First-principles data

Compound; Space group; System; Method; Remark; Result
polar orthorhombic HfO2; Pca2_1, No. 29; point defect Ti_Hf, charge +2, spin 1, about C1 symmetry, nucleus: O with 2 Hf at 2.17 to 2.28 Å, 1 Ti at 2.25 Å and 1 O at 2.49 Å, with the most spin; r²SCAN on HSE06 geometries; "a lower, rearranged state exists; the electron may be partly the host's own; in a test radical the isotropic part was over 25% off the all-electron value"; "¹⁷O hyperfine coupling (A_xx + A_yy + A_zz)/3 -46.3 MHz; anisotropic ¹⁷O hyperfine coupling constant b (A∥ = a + 2b) -57.3 MHz"
α-Al2O3; -; O_i-Ga_Al complex, charge +1, spin 1/2, about C1 symmetry, nucleus: O with 1 O at 1.32 Å and 2 Al at 1.88 to 2.03 Å, 1.32 Å from the atom with the most spin; HSE06; -; "¹⁷O hyperfine coupling (A_xx + A_yy + A_zz)/3 -25.9 MHz; anisotropic ¹⁷O hyperfine coupling constant b (A∥ = a + 2b) -52.6 MHz; ¹⁷O quadrupole coupling constant -14.6 MHz; asymmetry parameter of the electric-field-gradient (EFG) tensor 0.58; Voronoi spin population of the atom 0.270 electrons; integrated s spin density inside the atomic PAW sphere 0.005 electrons"